Crystal & Case & Theory & Remark & Thermochemical threshold E$_{th}$(0 K) [eV] \\
\hline
Se⁻ formation from gaseous Se(CF$_3$) by electron attachment with loss of neutral CF$_3$ & - & B2GP-PLYP-D3(BJ)//ωB97X-D3(BJ) & not checked against measurements & 0.59 \\
Cl⁻ + ZrOCl⁺ ion-pair channel of gas-phase ZrOCl$_2$ under electron impact & - & r²SCAN-D4//ωB97X-D3(BJ) & not checked against measurements & 8.66 \\
the gas-phase dissociative electron attachment e⁻ + SiPhF2 → SiPhF⁻ + F & - & B2GP-PLYP-D3(BJ)//ωB97X-D3(BJ) & not checked against measurements & 4.31 \\
H⁻ + WCl⁺ ion-pair channel of gas-phase WHCl under electron impact & - & r²SCAN-D4//ωB97X-D3(BJ) & not checked against measurements & 10.26 \\
the gas-phase dissociative ionization e⁻ + Zn(iPr)2 → Zn(iPr)⁺ + iPr + 2 e⁻ & - & PBE0-D3(BJ)//ωB97X-D3(BJ) & not checked against measurements & 9.10 \\
the gas-phase dissociative ionization e⁻ + (CF3CO)2O → CF3CO2⁺ (as loosely held pieces) + CF3CO + 2 e⁻ & parent molecule: trifluoroacetic anhydride & ωB97M-V//ωB97X-D3(BJ) & - & 11.35 \\
the gas-phase dissociative ionization e⁻ + BMe2Cl → BMe2 + Cl⁺ + 2 e⁻ & - & ωB97M-V//ωB97X-D3(BJ) & not checked against measurements & 18.41 \\
the gas-phase dissociative electron attachment e⁻ + Mo(NMe2) → Mo + NMe2⁻ & - & B2GP-PLYP-D3(BJ)//ωB97X-D3(BJ) & not checked against measurements & 1.87 \\
gas-phase dissociative electron attachment e⁻ + RhCp(PMe3) → Rh(PMe3) + Cp⁻ & - & B2GP-PLYP-D3(BJ)//ωB97X-D3(BJ) & not checked against measurements; a ground state's spin is unsure & 1.11 \\
dissociative electron capture by gaseous TiOI to give TiO + I⁻ & - & ωB97M-V//ωB97X-D3(BJ) & not checked against measurements & 0.37 \\
gas-phase dissociative ionization e⁻ + iPr-fmd → (CH3)2CHNCH⁺ + NiPr + 2 e⁻ & parent molecule: the neutral radical of the N,N'-diisopropylformamidinato ligand & PBE0-D3(BJ)//ωB97X-D3(BJ) & not checked against measurements & 9.81 \\
gas-phase dissociative ionization e⁻ + AlCl3(NMe3) → AlCl3 + NMe3⁺ + 2 e⁻ & - & ωB97M-V//ωB97X-D3(BJ) & not checked against measurements & 9.61 \\